First-principles data

Compound & Theory & Remark & Result \\
\hline
amorphous germanium-arsenic-tellurium-sulfur (25 at.% Ge, 9 at.% As, 13.2 at.% Te and 52.8 at.% S) & a learned potential & - & density 3.220 g/cm³; number density 33.05 atoms/nm³; mean coordination 2.604 \\
amorphous Ga-Si-W-O (cation ratio Ga:Si:W = 51:30:19) & r2SCAN+rVV10 & a learned potential made the glass & density 4.305 g/cm³; Young's modulus 58.0 GPa; mean coordination of the cations 4.38; mean bond length 1.801 Å; formation energy -2.30 eV/atom \\